DFT results

Ag2NiF4 (space group Pbam) by r2SCAN+U -> mean Bader effective charge QB of Ag 0.76 e, mean Bader effective charge QB of Ni 1.48 e, mean Bader effective charge QB of F -0.75 e
MgCuAgAl (space group F-43m) by r2SCAN -> mean Bader effective charge QB of Mg 1.60 e, mean Bader effective charge QB of Cu -0.98 e, mean Bader effective charge QB of Ag -1.46 e, mean Bader effective charge QB of Al 0.83 e
Ni(ClO4)2 (space group R-3) by r2SCAN+rVV10 -> mean Bader effective charge QB of Ni 1.46 e, mean Bader effective charge QB of Cl 3.34 e, mean Bader effective charge QB of O -1.02 e
LaRhP2 (space group R-3m) by r2SCAN -> mean Bader effective charge QB of La 1.57 e, mean Bader effective charge QB of Rh -0.11 e, mean Bader effective charge QB of P -0.73 e
CaFe2O4-type CaCo2O4 by r2SCAN+U -> mean Bader effective charge QB of Ca 1.55 e, mean Bader effective charge QB of Co 1.48 e, mean Bader effective charge QB of O -1.13 e
Ba2InGa2Sb4 (space group C2/m) by r2SCAN+rVV10 -> mean Bader effective charge QB of Ba 1.30 e, mean Bader effective charge QB of In 0.38 e, mean Bader effective charge QB of Ga 0.12 e, mean Bader effective charge QB of Sb -0.80 e
V2IrC (space group R3m) by r2SCAN -> mean Bader effective charge QB of V 1.35 e, mean Bader effective charge QB of Ir -0.95 e, mean Bader effective charge QB of C -1.74 e
Pr3Pt2 (space group R-3) by r2SCAN -> mean Bader effective charge QB of Pr 1.29 e, mean Bader effective charge QB of Pt -1.93 e
RbYSe2 (space group R-3m) by r2SCAN+rVV10 -> mean Bader effective charge QB of Rb 0.79 e, mean Bader effective charge QB of Y 1.98 e, mean Bader effective charge QB of Se -1.38 e
SrCuAs (space group I4_1md) by r2SCAN -> mean Bader effective charge QB of Sr 1.41 e, mean Bader effective charge QB of Cu -0.14 e, mean Bader effective charge QB of As -1.28 e
Ba2SrSb2 (space group P2_1/c) by r2SCAN+rVV10 -> mean Bader effective charge QB of Ba 1.30 e, mean Bader effective charge QB of Sr 1.32 e, mean Bader effective charge QB of Sb -1.96 e
Sr2Ti2O5 (space group Cc) by r2SCAN+U -> mean Bader effective charge QB of Sr 1.59 e, mean Bader effective charge QB of Ti 1.96 e, mean Bader effective charge QB of O -1.42 e